DFT results

Calculations on one impact of a neutral 15 eV Ar atom on Si(100)-(2×1), with one F on each dimer atom (incident along the normal, aimed at a point 0.1 Å from the middle of the widest gap between the top atoms, on a line that passes 1.89 Å from Si 1.2 Å below the top and 0.15 Å from Si 2.5 Å below the top, slab at 0 K, depths below the host's highest atom, negative above it) with r2SCAN molecular dynamics (remark: one trajectory, not a mean) yield a distance between the projectile and the closest atom at time 1.3 fs of 3.29 Å, a distance between the projectile and the closest atom at time 8.9 fs of 2.97 Å, a distance between the projectile and the closest atom at time 16.6 fs of 2.77 Å, a distance between the projectile and the closest atom at time 24.2 fs of 2.72 Å, a distance between the projectile and the closest atom at time 31.9 fs of 2.77 Å and a distance between the projectile and the closest atom at time 39.9 fs of 2.38 Å.